Ga3IrSc3Si2 (P-62m) / r2SCAN meta-GGA / Fermi-level density of states: 0.24 per eV per atom
PdZrMg (P-62m) / r2SCAN meta-GGA (remark: metallic, and in good metals electrons carry most of the heat) / Pugh's ductility index (B/G): 4.44 / longitudinal speed of sound: 4.67 km s⁻¹ / S-wave velocity VS: 1.95 km s⁻¹ / mean sound speed: 2.20 km s⁻¹ / Debye temperature TD: 246 K / minimal lattice thermal conductivity (k_min): 0.67 W/m-K
SnPt2BaSb (P4/nmm) / r2SCAN meta-GGA / imaginary dielectric function ε2 (interband only) at 3 eV: 6.9 / imaginary dielectric function ε2 (interband only) at 5 eV: 8.0
SrCaAl2Si2 (P-3m1) / r2SCAN meta-GGA / Fermi-level DOS projected onto Sr 4d orbitals (per eV per Sr atom): 0.60 / Fermi-level DOS projected onto Ca 3d orbitals (per eV per Ca atom): 0.49 / Fermi-level DOS projected onto Al 3p orbitals (per eV per Al atom): 0.28 / Fermi-level DOS projected onto Si 3p orbitals (per eV per Si atom): 0.15
InNi3As (Pbcm) / HSE06 hybrid DFT / calculated electronic band gap: 0.0 eV
CeCa2N2 (R-3m) / r2SCAN+rVV10 / magnetization: 0.075 T / spin polarisation at the Fermi level: 66 %
Mn2LaSrO6 (Imm2) / HSE06 hybrid DFT / maximum magnitude of the atomic-sphere moment μ(Mn): 3.12 μ_B
Al3MnLa3Ge2 (P-62m) / r2SCAN meta-GGA / 5d orbital population per La atom (occupied states): 2.3 / centre of gravity of the occupied La 5d states with respect to the Fermi energy: -2.27 eV / 4f orbital population per La atom (occupied states): 0.2 / centre of gravity of the occupied La 4f states with respect to the Fermi energy: -1.63 eV / 3d orbital population per Mn atom (occupied states): 5.6 / centre of gravity of the occupied Mn 3d states with respect to the Fermi energy: -3.00 eV
MoHf3C4 (R-3m) / r2SCAN meta-GGA / L*: 72 / color coordinate a*: 4 / b* coordinate in CIELAB colour space: 6 / C*: 7
CdEu2As2 (Cmc21) / r2SCAN+rVV10 / Pugh's ductility index (B/G): 1.70 / longitudinal speed of sound: 3.44 km s⁻¹ / S-wave velocity VS: 1.98 km s⁻¹ / mean sound speed: 2.20 km s⁻¹ / Debye temperature TD: 219 K / minimal lattice thermal conductivity (k_min): 0.46 W/m-K
Na4PoSe (P4/mmm) / r2SCAN+rVV10 / in-plane electron effective mass m*ab: 0.23 m₀ / electron effective mass along [001]: 0.21 m₀
montebrasite (LiAlPO5H) / r2SCAN shifted to the HSE06 gap / threshold energy for direct absorption of 1 per micrometer: 8.82 eV / calculated absorption threshold measured from the band-gap energy: 0.88 eV / threshold energy for direct absorption of 10 per micrometer: 9.47 eV / direct-transition absorption coefficient α(589 nm): 0.00 per μm / ideal PCE at 0.5 μm absorber thickness (direct transitions only): 0.0 %
Eu2PuMoO6 (C2/m) / r2SCAN+U / calculated insulating-spin bandgap: 4.64 eV
ReNdLi2N4 (Pmn21) / r2SCAN meta-GGA / a-axis electron effective mass: 1.0 m₀ / electron mass parallel to the b-axis: 1.3 m₀ / electron effective mass along [001]: 2.9 m₀
MoTaTi (C2/m) / r2SCAN meta-GGA / plasma frequency ωp: 4.08 eV / square root of the mean-square Fermi velocity: 3.45 ×10⁵ m/s / ρλ: 11.3 ×10⁻¹⁶ Ω m² / ωp,min: 3.69 eV / largest principal plasma frequency: 4.58 eV / resistivity × MFP along the best axis: 9.21 ×10⁻¹⁶ Ω m²
ordered In0.5Al0.5F2 (C2/c) / r2SCAN meta-GGA / 2p orbital population per F atom (occupied states): 5.7 / VBM-referenced center of mass of the occupied F 2p partial DOS: -5.34 eV